Compound & Space group & Case & Functional & Remark & Result \\
\hline
bare Si(100), with buckled dimers (p(2×2)) versus methylated amorphous SiO2 (a model of SiOCH), with 2.8 Si-CH3 and 1.4 OH per nm² & - & initial uptake of PH3 with no inhibitor, precursor at 10 Pa & transition-state theory on rev-vdW-DF2//r2SCAN+rVV10 (no better than guessing on published processes) & this method missed its lab check on sticking probabilities; first steps on ideal surfaces, not a film's selectivity; one patch of a glass that a learned potential made; the limits are for a further step that takes 1 s or no time; the slab may have a lower form; this approach missed its lab check on selectivity; uptake on bare Si may be too low & log10(uptake rate on bare Si / uptake rate on SiOCH) at 400 °C (lower bound) 19.0; log10(uptake rate on bare Si / uptake rate on SiOCH) at 500 °C (lower bound) 14.9; log10(uptake rate on bare Si / uptake rate on SiOCH) at 600 °C (lower bound) 11.7; upper limit of log10 selectivity (ratio of uptake rates) for bare Si over SiOCH at 400 °C 21.7; upper limit of log10 selectivity (ratio of uptake rates) for bare Si over SiOCH at 500 °C 19.2; upper limit of log10 selectivity (ratio of uptake rates) for bare Si over SiOCH at 600 °C 17.3 \\
AlH2I adsorbed on Al-terminated theta-CuAl2(001) & - & - & r2SCAN+rVV10//rev-vdW-DF2 & the same calculation in rev-vdW-DF2 missed its lab check on binding energies & Gibbs free energy change on adsorption (harmonic) at 200 °C and 10 Pa -0.79 eV; Gibbs free energy change on adsorption (harmonic) at 300 °C and 10 Pa -0.52 eV; Gibbs free energy change on adsorption (harmonic) at 400 °C and 10 Pa -0.26 eV \\
W(110) (clean surface) & - & reaction HfCl4 → HfCl3* + Cl* at a full inhibitor layer of trichloro(propyl)silane (bound by Si(nPr)Cl3 → SiC3H7* + 3 Cl*; 1.3 per nm²), 1.48 nm² cell, gas at 10 Pa & transition-state theory on optB88-vdW//r2SCAN+rVV10 & not checked against measurements; from a constrained structure, not a true saddle; the inhibitors move aside, over an unknown barrier; with estimated vibrations & base-10 logarithm of the per-site net rate in s⁻¹ at 150 °C, assuming no competing reactions 4.2; base-10 logarithm of the per-site net rate in s⁻¹ at 250 °C, assuming no competing reactions 3.8; base-10 logarithm of the per-site net rate in s⁻¹ at 350 °C, assuming no competing reactions 1.2 \\
SiC & P63mc, hexagonal & substitutional Cu on the Si site at the C core of the basal 30° Shockley partial dislocation, 4H polytype, Burgers vector 1/3⟨1-100⟩, line along ⟨11-20⟩, glide plane (0001), core structure: glide set, with its core atoms paired along the line, one defect per 12.3 Å of line & HSE06 on r2SCAN geometries & the same calculation in r2SCAN missed its lab check in Si & Eb to the dislocation (Eb > 0 attractive), EF − E_VBM = 0.46 eV 1.73 eV; Eb to the dislocation (Eb > 0 attractive), EF − E_VBM = 2.39 eV 1.34 eV \\